DFT results

Task: estimate the HSE06 result for Co8Ge3Si (Pm, #6) (remark: doubtful: it includes the strain energy of another functional's geometry).
Answer: energy of mixing from Co2Si and Co2Ge in the Pnma structure 14.59 meV/atom

Task: estimate the SG4 result for CaLaZn(110) surface (I4mm, #107) (12.7 Å thick film).
Answer: work function 2.8 eV

Q: What does r2SCAN give for the La_Sc defect (9-fold site) in Ru5Sc6Sn (C2/m, #12) (substitution level 1/12)?
A: The density of states within about 0.4 eV of the Fermi level is 0.422 states/eV per atom.

Task: estimate the LDA result for As4Sc5Se(110) surface (I4/m, #87) (18.1 Å thick film) (remark: doubtful: it includes the strain energy of another functional's geometry).
Answer: surface energy 1.4 J/m2

Q: What does HSE06 give for the Rh_Sb[0] defect (5-fold site) in La2Rh4Sb3Y (P-4m2, #115) (30-atom supercell, elemental reference states) (remark: doubtful: it includes the strain energy of another functional's geometry)?
A: The formation energy is 2.2 eV.

Task: estimate the PBEsol+DMFT result for CoPTi(001) surface (Pnma, #62) (6.8 Å thick film).
Answer: largest lasting moment of a d shell in the paramagnet 0.318 μB, largest instantaneous moment of a d shell 1.655 μB and mass enhancement of the quasiparticles 1.316

Task: estimate the PBEsol+DMFT result for Cu substituting for Ir in Fe7Ir (P4/mmm) (1 in 4).
Answer: largest lasting moment of a d shell in the paramagnet 1.992 μB and largest instantaneous moment of a d shell 2.442 μB

Q: What does r2SCAN give for 3R-calcium digermanide(11-20) surface (3.9 Å thick film)?
A: The mean distance to the nearest neighbour is 2.560 Å, the distance between the film's outermost nuclei is 1.975 Å and the shortest distance between two atoms is 2.368 Å.

Task: estimate the r2SCAN result for La2Co3NiSi4 (C222).
Answer: lattice constant a 5.745 Å, lattice constant b 5.755 Å and lattice constant c 9.835 Å

Task: estimate the r2SCAN result for a sheet of Ga2SeS.
Answer: electron affinity 3.6 eV

Task: estimate the BLYP result for lacunar spinel GeSe8V4(001) surface (15.1 Å thick film) (remark: doubtful: it includes the strain energy of another functional's geometry).
Answer: surface energy -0.1 J/m2

Q: What does r2SCAN give for BCaIr(100) surface (C2/m, #12) (3.5 Å thick film)?
A: The work function is 3.9 eV.

Q: What does mBEEF give for the (110) surface of Ba2IrO6 (Fm-3m) (11.4 Å film)?
A: The density of states within about 0.2 eV of the Fermi level is 0.798 states/eV per atom.

Task: estimate the GAM result for Pb5SSe2Te2(100) surface (I4mm, #107) (9.3 Å thick film) (remark: doubtful: it includes the strain energy of another functional's geometry).
Answer: surface energy 0.1 J/m2

Q: What does PET-OMat-S (machine-learned potential) give for Co3Fe2Pt5 (P4/mmm, #123) (remark: without LO-TO splitting)?
A: The highest zone-center phonon frequency is 245 cm-1.

Task: estimate the r2SCAN+D3(BJ) result for a two-dimensional (2D) nanosheet of In3Se4 (R-3m, #166) (2 monolayers).
Answer: calculated band gap 0.0 eV
As measured, In3Se4 (phase not stated) has an optical gap of 0.55 eV (approximate, self-doped n-type).

Q: What does r2SCAN give for the Ti_Sb defect in famatinite Cu3S4Sb (I-42m, #121) (substitution level 1/4)?
A: The density of states within about 0.4 eV of the Fermi level is 0.395 states/eV per atom.

Q: What does MN15-L give for a neutral Ta vacancy (site 1 of 2) in TaSi2C3 (Cm) (36-atom cell)?
A: The density of states within about 0.4 eV of the Fermi level is 0.174 states/eV per atom.

Q: What does HSE06 give for Ca2Mg3Zn (P63/mmc)?
A: The density of states within about 0.4 eV of the Fermi level is 0.488 states/eV per atom.

Task: estimate the MS-PBEl result for GaNi2Pt (I-4m2, #119).
Answer: density of states within about 0.4 eV of the Fermi level 1.153 states/eV per atom

Q: What does HSE06 give for HoTl3 (Pm-3m)?
A: The net magnetic moment is 1.0 μB/atom.

Q: What does BEEF-vdW give for BInSb2(11-20) surface (P3m1, #156) (8.1 Å thick film)?
A: The surface energy is 0.1 J/m2.

Task: estimate the PBEsol result for the v_Ti[0] defect (6-fold site) in N2OSnTi4 (P-6m2, #187) (32-atom simulation cell).
Answer: density of states within about 0.4 eV of the Fermi level 0.518 states/eV per atom

Q: What does rev-vdW-DF2 give for a neutral Sb-on-Y antisite in YNi4Sb2 (P42/mnm) (28-atom cell, from the pure elements) (remark: doubtful: it includes the strain energy of another functional's geometry)?
A: The formation energy is 4.2 eV.